DFT results

When Ni₂FeTaO₆ in R3, No. 146 is calculated with r2SCAN+rVV10, the max. atomic spin moment ms is 3.958 μ_B.

When a (101̄0) surface slab of La₃IrNi₂Zn₃ (≈12-Å-thick layer, indices in the ordered crystal's lattice basis) is calculated with DFT (r2SCAN), the density of states N(E) averaged over approximately EF ± 0.2 eV is 0.697 states/eV per atom.

We ran hybrid DFT (HSE06) on the BaScSi (100) surface in P4/nmm, No. 129 (film thickness 4.8 Å) and found that its density of states N(E) averaged over approximately EF ± 0.2 eV is 0.873 states/eV per atom.

We ran DFT (r2SCAN) on a nanosheet of Ta₄WSe₁₀ and found that its density of states N(E) averaged over approximately EF ± 0.4 eV is 0.413 states/eV per atom.

We ran DFT (r2SCAN) on the (001) surface of W6Ag in C2/m (10.5 Å film) and found that its WF is 4.12 eV.

We ran hybrid DFT (HSE06) on the V₅Se₂S₂ (001) surface in C2/m, No. 12 (film thickness 19.3 Å) and found that its WF is 3.78 eV.

When MgCdZn₄O₆ in C2/m, No. 12 is calculated with MACE-MPA-0 (machine-learned potential) (remark: without LO-TO splitting), the maximum zone-center phonon frequency (no LO-TO splitting) is 517 cm^-1.

We ran hybrid DFT (HSE06) on the BaSiTe₃ (100) surface in P1̄, No. 2 (film thickness 11.3 Å) and found that its electron affinity is 3.29 eV.